Compound, Space group, Case, Method, Remark, Result
Mn2Ta3, I4/mmm, "double counting: fixed, bands: r2scan, kelvin: 600", r2SCAN+DMFT at 600 K with a fixed double counting, with mostly assumed scattering, κ_e(600 K) from paramagnetic DMFT 39.3 W/(m K)
SnPb3Te4, R-3m, "temperature: 600, bands: hse06, carriers: holes, doping: 19", r2SCAN's bands fitted to HSE06's (with spin-orbit coupling), -, "energy gap E_g of the band structure used, at the HSE06+SOC level 0.14 eV"
Ca2Ge, Pnma, -, r2SCAN+rVV10, -, E_f -0.74 eV per atom
Mn4BaCl12, Im-3, -, r2SCAN+U+rVV10, -, magnetic moment per atom 1.06 μ_B/atom
CaTa2N3, P63/mcm, (10-10) surface, r2SCAN, -, work function φ 2.88 eV
Tl2MoF5, C2/c, -, r2SCAN+U, -, B_0 31 GPa
MoTeS, P-3m1, temperature: 300, Boltzmann equation in the hybrid HSE06+D3, relaxed again to a volume 10% smaller than its try's, "orientationally averaged κ_ph at T = 300 K from the BTE with HSE06 force constants 32.63 W/(m K); smallest principal value of the HSE06 BTE lattice thermal conductivity tensor at 300 K 3.77 W/(m K); lattice thermal conductivity anisotropy ratio κ_max/κ_min at 300 K (BTE, HSE06) 12.47; phonon ⟨Γ/ω⟩ at 300 K (HSE06, BTE) 0.20 %; relative weight of the Wigner coherence term in κ_lat at 300 K (BTE with the HSE06 hybrid functional) 0.00 %"
Li2Fe3F8, P-1, -, r2SCAN+U, -, E_f -2.71 eV per atom
Y2BaS4, Pnma, -, evGW0 from r2SCAN, -, minimum direct band gap (evGW0) 3.49 eV
Cd2SbAs2I, C2/c, (100)-oriented surface, r2SCAN+rVV10, -, surface energy per unit area 0.54 J/m²
Mg3SeS2, P-3m1, (01-12)-oriented surface, r2SCAN+rVV10, -, ionization potential (IP) 5.21 eV
BaBi2Nb2O9, Cmc21, -, HSE06, with a line 98% as strong at 231 cm⁻¹, HSE06 frequency of the strongest IR mode 278 1/cm
CoAs2O6, P-31m, -, r2SCAN+U, -, mean free path at which the normalized cumulative κ_ph reaches 0.5 at 300 K in r²SCAN+U BTE calculations 49.7 nm; four-phonon scattering fraction for heat-carrying modes at 300 K from the Boltzmann transport equation with r2SCAN+U 4.3 %; enhancement of lattice thermal conductivity by isotopic purification at 300 K (r2SCAN+U) 0.12 %
Al2CaO4, P2_1, (10-1)-oriented surface, r2SCAN, -, ionization potential (IP) 6.89 eV
Bi3Zr2Hf, Cmcm, -, "r2SCAN, from the optical spectrum", -, Drude plasma energy ħω_p 2.22 eV
Fe7Co, Im-3m, -, r2SCAN, -, spectral width of the hyperbolic region 0.00 eV; chroma C* 1; CIE L* 77; a* (redness/greenness) 1; CIELAB b* 0.0; minimum plasma energy over polarizations 6.22 eV
YZr3Al8, P3m1, -, r2SCAN, -, shear modulus 91 GPa; elastic modulus (E) 214 GPa
HfRu6P4, P-6m2, (20-21) surface, r2SCAN, -, surface energy per unit area 2.02 J/m²
WMg3O6, P2_1/c, -, r2SCAN, -, B_0 155 GPa
Bi2Sb2S3, R-3m, -, HSE06 with spin-orbit coupling, -, "E_inv (HSE06, negative for inverted bands) -1.44 eV; SOC-included electronic gap at the HSE06 level 0.13 eV; topological energy gap from the HSE06 hybrid functional 0.13 eV"
PbGeB2O6, R-3, -, r2SCAN, -, shear modulus 61 GPa; elastic modulus (E) 159 GPa
TiPb3O5, P2_1, -, r2SCANh, -, total (electronic + ionic) dielectric constant 18.7
Hf2TiN, Immm, -, r2SCAN, -, "principal plasma energy ratio ħω_p,mid/ħω_p,max 0.67; solar absorptance of a flat surface 46 %; visible light transmittance of a film 10 nm thick 24 %; negative of the ratio of the real to the imaginary part of the permittivity at 633 nm 0.00; reflectance at 633 nm 55 %; ΔR between polarizations at 633 nm 15 points"
LuMn6AlGe5, P6mm, (20-21) surface, r2SCAN, -, surface energy per unit area 1.47 J/m²
SrBAsO5, P31, -, HSE06, -, computed minimum direct band gap 5.83 eV; computed band gap in the presence of spin-orbit coupling 5.81 eV; theoretical density 4.19 g/cm³; decomposition energy (negative if stable) -22 meV atom⁻¹
NaAs, P2_1/c, (10-1)-oriented surface, r2SCAN+rVV10, -, surface energy per unit area 0.43 J/m²
Cd2SeS, I-42d, temperature: 300, "derived from AMSET without the carriers' screening of phonons (r2SCAN's bands fitted to HSE06's, with spin-orbit coupling), and from the phonons' Boltzmann equation (r2SCAN+rVV10)", -, peak dimensionless figure of merit for electron carriers at 300 K with the calculated phonon thermal conductivity κ_ph 0.012
TaI4, C2/m, (21-1)-oriented surface, r2SCAN+rVV10, perhaps lowered by a distortion, surface energy per unit area 0.29 J/m²
ZnCdTe2, I-42d, -, HSE06+D3, -, computed minimum direct band gap 2.00 eV; computed band gap in the presence of spin-orbit coupling 1.70 eV; theoretical density 5.93 g/cm³; decomposition energy (negative if stable) 4 meV atom⁻¹
CuTiHf, P4/nmm, -, "the Boltzmann equation for a metal (r2SCAN, scaled by Ziman's formula, with PBEsol's spin-orbit correction)", -, "Ziman resistivity ρ_e-ph at T = 77 K (r²SCAN plus SOC correction, if any) 6.54 uOhm cm"
Ga16Pd3Y4, P4/mmm, -, PBEsol, -, average volume per atom 17.9 A^3/atom
V3Ca2O8, C2/m, "gap: HSE06, wavelength: 589, thickness: 50", r2SCAN+U with independent particles and HSE06's gap, -, polarization-dependent absorption edge shift 0.35 eV; absorption coefficient at 589 nm 0.00 per μm; theoretical maximum solar cell efficiency for a film 50 nm thick 2.8 %; IPA optical dielectric constant 4.52